Calculated properties

Ag1 Pd1 S4 (P2/c) / r2SCAN meta-GGA / formation energy from the elements: -0.2 eV/atom
TaWMo (I4mm), (100) surface, 12.7 Å film / DFT-LDA (remark: doubtful: it includes the strain energy of another functional's geometry) / E_surf: 4.3 J/m^2
δ′-dititanium nitride, La dopant on a Ti site (La_Ti), substituted fraction x = 1/20 / HSE06 hybrid DFT / mean density of states in a window of roughly ±0.4 eV centred on EF: 0.350 states/eV per atom
Co2 Ge1 N1 Sr1 (Cmcm) / r2SCAN meta-GGA / length of lattice vector a: 3.914 angstrom / b-axis length: 10.76 angstrom / c lattice constant: 6.794 angstrom / theoretical density: 6.779 g cm⁻³ / mean NN distance: 2.053 angstrom / shortest interatomic distance: 1.726 angstrom